According to rev-vdW-DF2, the band of the O-H stretch of weakly hydrogen-bonded OH bonded to Si (one mode per cell) at the reacting site before the step O-H* + HfCl4 → O-HfCl3* + HCl on amorphous SiO2 with 4.1 OH per nm² (1.5 nm² cell) (remark: one small patch, and a learned potential made the glass) has a mean length of the stretching bonds of 0.978 Å.
At the r²SCAN+rVV10 on rescaled rev-vdW-DF2 geometries level, interstitial H in the Ru(10-10) subsurface (1.4 hydrogen atoms per nm², in the most stable of the sites lying 2.15 to 4.3 Å under the surface) (remark: the same calculation in rev-vdW-DF2 missed its lab check on pure metals) shows an absorption energy (H taken from gaseous ½ H2, negative if exothermic) of 0.33 eV and an energy relative to H on the surface of 0.98 eV.
At the RPBE on r²SCAN+rVV10 geometries level, single Mo atom on unsupported 1H-phase WS2 monolayer with a pore left by removing one W and its full shell of six S (remark: not checked against measurements; the empty opening is metastable; assumes that the spin changes freely; leaving the opening costs more) shows a barrier to pass through the sheet from where it lands of 0.42 eV.
At the LDA on r²SCAN+rVV10 geometries level, an unsupported 5-cation-layer HfO2 (101) slab cleaved from the tetragonal P42/nmc phase (4 adsorbed H2O per face per 45 Å² surface unit cell, indices based on a 3.6 × 3.6 × 5.2 Å unit cell) (remark: not checked against measurements; it may have no barrier to the lower form; some molecules are loosely bound and turn easily; sensitive to the arrangement of H; only metastable) shows a magnitude of the difference between its faces' vacuum levels of 0.20 eV.